First-principles data

formula; case; method; remark; shortest bond length Mo-Mo [Å]; longest bond length Mo-Mo [Å]; bond length Mo-F (to the adsorbate) [Å]; bond length Mo-S (to the adsorbate) [Å]
Mo(110) (clean surface); "surface Mo atom (bonded to 10 Mo, and to F and S of the adsorbate; level with the adsorbate-free surface's top heavy atom; one of 3 alike) beside reacted SF6 (split into S (on Mo) and 6 × F (on Mo)), adsorbate coverage of 0.89 per nm²"; r2SCAN+rVV10; other products may be lower; 2.64; 3.17; 2.16; 2.81